With r2SCAN+rVV10, we obtain for C₁₆H₂₄N₂NiO₁₄S₂ (space group P1̄, triclinic) a mean electron effective mass of 7.60 m_e.
Calculations on Sc₂MgMnC (space group P4/mmm, tetragonal) with r²SCAN yield a colour CIELAB (L*) of 75, a colour CIELAB (a*) of 2, a colour CIELAB (b*) of 4 and a colour CIELAB (C*) of 4.